Calculated properties

Formula  Space group  System  Theory  MLIP-BTE fraction of phonon thermal conductivity arising from intermode tunneling at 200 K [%]  MLIP-BTE ratio of four-phonon to total scattering for heat-conducting modes at T = 200 K [%]  Phonon mean free path at 50% cumulative lattice thermal conductivity at 200 K (BTE, machine-learning potential) [nm]
TiCuCs3Te4  P2/c  temperature: 200  Boltzmann equation in PET-OMAD, on a structure that the potential relaxed and DFT didn't  31  17  4.6